Computed values

1. gas-phase ion-pair formation e⁻ + YCl2(OEt) → YCl(OEt)⁺ + Cl⁻ + e⁻: PBE0-D3(BJ)//ωB97X-D3(BJ) (remark: not checked against measurements) thermochemical threshold energy at 0 K 7.60 eV
2. gas-phase dissociation RuCpH(CO)2 → RuCp(CO)2 + H: ωB97M-V//ωB97X-D3(BJ) (remark: not checked against measurements) bond dissociation energy at 0 K 3.17 eV
3. the gas-phase protolysis IrCl(CO)3 + CH3OH → Ir(CH3O)(CO)3 + HCl: collision-limit rate theory on PW6B95-D3(BJ)//ωB97X-D3(BJ) (remark: the same calculation in ωB97M-V missed its lab check on rates; no saddle was found, and the real rate may be far lower) log10 of an upper bound on the rate constant in cm³ molecule⁻¹ s⁻¹ (100 °C, high-pressure limit) -23.0, log10 of an upper bound on the rate constant in cm³ molecule⁻¹ s⁻¹ (200 °C, high-pressure limit) -20.3, log10 of an upper bound on the rate constant in cm³ molecule⁻¹ s⁻¹ (300 °C, high-pressure limit) -18.4, log10 of an upper bound on the rate constant in cm³ molecule⁻¹ s⁻¹ (400 °C, high-pressure limit) -17.2
4. the gas-phase oxygen transfer MoI4 + N2O → MoOI4 + N2: ωB97M-V//ωB97X-D3(BJ) (remark: spin-contaminated) Eckart tunneling factor at the highest transition state (100 °C, singlet path) 16, Eckart tunneling factor at the highest transition state (200 °C, singlet path) 3.8, Eckart tunneling factor at the highest transition state (300 °C, singlet path) 2.3, Eckart tunneling factor at the highest transition state (400 °C, singlet path) 1.8
5. gas-phase reaction Cu(hfac)(C2Me2) → Cu(hfac) + butyne, C2Me2: 2-butyne, butyne: 2-butyne, hfac: hexafluoroacetylacetonato: ωB97M-V//PBE0-D3(BJ) (remark: this method missed its lab check) bond dissociation enthalpy at 298 K 159.0 kJ/mol, Gibbs energy of reaction at 298 K and 1 bar 110 kJ/mol, Gibbs energy of reaction at 500 K and 1 bar 74 kJ/mol, Gibbs energy of reaction at 700 K and 1 bar 38 kJ/mol
6. wurtzite AlN [P63mc], Fe on Al's site: r2SCAN meta-GGA distance from the Fe atom to its nearest neighbour, N (charge +2) 1.84 Å, displacement of the Fe atom from the lattice site (charge +2) 0.03 Å, distance from the Fe atom to its nearest neighbour, N (charge +1) 1.87 Å, displacement of the Fe atom from the lattice site (charge +1) 0.01 Å, distance from the Fe atom to its nearest neighbour, N (charge 0) 1.96 Å, displacement of the Fe atom from the lattice site (charge 0) 0.00 Å
7. prereaction complex for gas-phase formation of Co(NH₂NH)Cl and HCl from CoCl₂ and N₂H₄ by protonolysis, quartet state: PW6B95-D3(BJ)//ωB97X-D3(BJ) (remark: not checked against measurements) enthalpy at 298 K relative to the separated reactants -118.3 kJ/mol
8. Sr₂TiO₄ in the Ruddlesden-Popper structure with lanthanum and sodium dopants on strontium sites (2 La and 2 Na in 4 formula units), lowest arrangement found, stress-free, space group Cmm2: r2SCAN+rVV10 (remark: not checked against measurements) mean bond length of La 2.563 Å, shortest bond of La 2.394 Å, effective coordination number of La 8, largest displacement of La from its ideal site 0.07 Å, mean bond length of Na 2.647 Å, shortest bond of Na 2.404 Å
9. dissociation of adsorbed CH₃CH(CH₃)NCCH₃ into CH₃C(CH₃)NCCH₃* and H* on Al-terminated θ-CuAl₂(001): rev-vdW-DF2 (remark: this method missed its lab check) activation barrier from the adsorbed reactant 0.83 eV
10. cleavage of the Nb(NH₂)–NH₂ bond in gas-phase Nb(NH₂)₂: PBE0-D3(BJ)//ωB97X-D3(BJ) (remark: not checked against measurements) bond dissociation energy at 0 K 3.87 eV
11. SiMe3(OH) adsorbed on fluorinated monoclinic HfO2(-111), with 18.3 F per nm², undissociated, 0.76 molecules/nm²: RPBE-D3//r2SCAN+rVV10 (remark: not checked against measurements; the surface is metastable, as it has a lower form; a bond of the surface opens) adsorption energy (negative if bound) -1.11 eV
12. zincblende indium arsenide [F-43m], vacancy on As's site, charge +3, defect conc. 1E20 cm-3, w/o free-carrier scattering: r2SCAN + T-matrix and Boltzmann transport (remark: this method missed its lab check on dopants that give free carriers; the defect's scattering is probably a little low; the host's gap nearly or wholly closes in this functional; a lower structure may have been missed; this charge state may not be the stable one) mean phonon-defect scattering rate (0.5 THz) 1.0 ns⁻¹, mean phonon-defect scattering rate (1 THz) 37 ns⁻¹, mean phonon-defect scattering rate (1.5 THz) 110 ns⁻¹, mean phonon-defect scattering rate (2 THz) 94 ns⁻¹